[HSE06@PBE] Ca2SnZrO6 (Fm-3m): calculated smallest valence-to-conduction band gap at the same k-point = 5.433 eV